Calculated properties

compound & symmetry & system & theory & remark & result \\
\hline
Si(nPr)(OMe)3 adsorbed on β-Si3N4(0001) with 6.0 NH2 and 6.0 NH per nm² & - & non-dissociative adsorption, θ = 0.67 nm⁻² & ωB97M-V//r²SCAN+rVV10 & not checked against measurements & adsorption energy (negative if bound) -0.81 eV \\
the gas-phase dissociation SnMeBr⁻ → SnBr + CH3⁻ & - & - & ωB97M-V//ωB97X-D3(BJ) & not checked against measurements & dissociation energy at 0 K 3.55 eV \\
reaction Al(acac)(CH3)* → Al(acac)* + CH3* on Mo(321) & - & acac: acetylacetonate & RPBE//rev-vdW-DF2 & - & activation barrier from the adsorbed reactant 0.24 eV \\
a-InGaZnO4 & - & O atom (bonded to 2 Ga and 2 Zn; 3.48 Å from the defect) at an O vacancy (charge 0; the missing O was bonded to 2 In, 1 Ga and 1 Zn; nearest metals In at 1.9 Å, Zn at 2.0 Å, Ga at 2.0 Å, In at 2.1 Å and Zn at 3.3 Å) & r2SCAN meta-GGA & not checked against measurements; a learned potential made the glass; with the core hole its sign may differ & initial-state O 1s binding-energy shift (relative to its element's mean in the defect-free film) 0.01 eV; initial-state O 1s binding-energy shift (relative to the same atom without the defect) -0.24 eV \\
elementary step SiH3OCH(CH2N(CH3)2)(CH3)* → SiH3* + dmap* over Ni(111) & - & dmap: 1-dimethylamino-2-propoxide & harmonic transition-state theory on RPBE//rev-vdW-DF2 & the path may rise further; it probably has a faster way to split; only an estimate, as no saddle converged; further bonds break past the saddle; the reactant is unbound in this method, so this means little & log10 of the forward rate constant in s⁻¹ (200 °C) 10.8; log10 of the forward rate constant in s⁻¹ (300 °C) 11.0; log10 of the forward rate constant in s⁻¹ (400 °C) 11.2 \\
Ta & Im-3m & strained along the (110) plane normal, no lateral cell relaxation & r2SCAN meta-GGA & past the first instability in r2SCAN & lowest phonon frequency (over a small supercell's wavevectors without the translations, negative if imaginary, at 9% tensile strain) -0.52 THz; lowest phonon frequency (over a small supercell's wavevectors without the translations, negative if imaginary, at 12% tensile strain) -1.01 THz; lowest phonon frequency (over a small supercell's wavevectors without the translations, negative if imaginary, at 18% tensile strain) -1.47 THz; lowest phonon frequency (over a small supercell's wavevectors without the translations, negative if imaginary, at 27% tensile strain) -1.65 THz \\
Al(CH3)3 on Al-terminated theta-phase CuAl2(001) with a preadsorbed chlorine density of 5.5 × 10¹⁴ atoms/cm² & - & surface cell area 1.46 nm² & RPBE//rev-vdW-DF2 & the same calculation in rev-vdW-DF2 missed its lab check on clean surfaces; the surface itself rearranges; the layer rearranges into a higher form than its reference, and a lower one may exist & adsorption energy (negative if bound) 0.06 eV \\
reaction Ru(Cp)* + O* → Ru(cyclo[CCHCHCHCH])* + OH* on Ru(10-11) & - & - & optB88-vdW//rev-vdW-DF2 & this method puts whole depositions too far uphill & reaction energy (each species adsorbed separately) 0.56 eV \\
indium zinc oxide (amorphous, 5 In per 1 Zn) & - & In atom (bonded to 5 O; 3.26 Å from the defect) at interstitial H (charge +1; as a hydroxyl; nearest metals In at 2.4 Å, In at 2.5 Å, In at 2.6 Å, In at 2.8 Å and In at 3.3 Å) & LAK on r²SCAN geometries & such values missed their lab check, which had only other elements; a learned potential made the glass & quadrupole coupling C_Q of ¹¹⁵In 77 MHz \\
Sb-doped β-Ga2O3 (C2/m, 2.5% of Ga sites substituted, 9.5×10²⁰ cm⁻³) & - & neutral dopant in a periodic supercell, site coordinated by 6 O, undoped r2SCAN lattice parameters, Cs site symmetry, without SOC & HSE06 on r²SCAN geometries & not checked against measurements & shift of the valence band edge on doping (aligned at the host's cores) -0.013 eV; spectral weight kept by the valence band edge 97 %; share of the valence band edge on Sb 0.1 % \\
reactant-side complex in the vapor-phase MoOF4 + Si(NH2)4 reaction producing Mo(OSi(NH2)3)(NH2)F4 & - & singlet; second reactant: a molecular model of an amino group; surface modeled: silicon nitride & r²SCAN-D4//ωB97X-D3(BJ) & not checked against measurements & enthalpy at 298 K relative to the separated reactants -68.3 kJ/mol \\
bare TiN(100) surface & - & reaction AlMe2(OiPr) → C5H12AlO* + H* (by C-H scission, on the surface's metal atoms; AlMe2(OiPr) = isopropoxodimethylaluminium), 1.16 nm² surface unit cell, gas-phase pressure of 10 Pa & transition-state theory on rev-vdW-DF2//r²SCAN+rVV10 & this method missed its lab check on sticking probabilities; assumes that the H is carried off & log10 of the net rate per site in s⁻¹, ignoring competing reactions (150 °C) -8.6; log10 of the net rate per site in s⁻¹, ignoring competing reactions (250 °C) -4.5; log10 of the net rate per site in s⁻¹, ignoring competing reactions (350 °C) -1.8; log10 of the net rate per site in s⁻¹, ignoring competing reactions (450 °C) 0.1 \\
boron substituting for silicon near the interface of amorphous SiO2 on amorphous InGaZnO4, model 2 & - & in the amorphous SiO2, 3.0 Å away from interface 1 & HSE06 hybrid DFT & one site in one model; this method missed its lab check & transition level above valence band of amorphous InGaZnO4 (+1/0) 0.59 eV \\
tetragonal (P42/nmc) ZrO2 with Lu on 6.25% of the cation sites and compensating vacancies on 1.56% of the O sites & - & stress-free, one quasi-random Zr30Lu2O63 cell & r²SCAN+rVV10 & this method missed its lab check & energy relative to the polar Pca21 phase 1.8 meV per formula unit \\
a bilayer of MoSSe (S-Mo-Se from the bottom) on MoSe2 in AbA AcA stacking & - & sites lettered from the bottom, anions in capitals, strained to a common lattice & HSE06-D3(BJ) on r²SCAN+rVV10 geometries & not checked against measurements & electrostatic potential step (vacuum above minus below) 742.4 mV \\
bixbyite In2O3 & Ia-3 & Rh on In's site, charge 0, on the In site with 6 O at 2.18 Å & r2SCAN meta-GGA & such values missed their lab check & initial-state O 1s binding-energy shift from the perfect crystal (mean over 6 atoms 2.1 Å from the defect's centre) 0.18 eV \\